Computed values

SnSi3C2Ge2 (space group Fmm2), neutral C vacancy, 32-atom cell; hybrid DFT (HSE06) (remark: doubtful: the cells may differ in a second way, such as a distortion that only some of them made, so their differences needn't come from the stated change); density of states within about 0.4 eV of the Fermi level: 0.173 states/eV per atom